When PdY2 (space group I4/mmm) is calculated with r2SCAN, the width of hyperbolic range is 0.00 eV and the mean interband ε2 from 800 to 2500 nm is 23.